DFT results

Task: estimate the GLLB-SC result for trigonal Pb5CdSeTe5 (No. 156) (-1.6% equibiaxial strain in (0001)).
Answer: harmonic mean of the directional hole effective masses 0.214 m_0

Task: estimate the HSE06 result for Ru2Si (Fm-3m).
Answer: DOS within ~0.2 eV of E_F 0.800 states/eV per atom and mean Fermi speed 6.602 10⁵ m/s

Task: estimate the TASK result for rhombohedral lead zirconate (PbZrO3) (No. 167).
Answer: harmonic mean of the directional hole effective masses 0.817 m_0 and median optical transition energy E_med 7.727 eV

Task: estimate the rev-vdW-DF2 result for orthorhombic CoC4N2H4I2 (No. 65).
Answer: theoretical band gap 0.00 eV